DFT results

## Rb3Mo2Cl9 (P-3m1, No. 164)
r²SCAN+U results
density: 3.24 g/cm3
E_hull (compound itself excluded from the hull): 27 meV atom⁻¹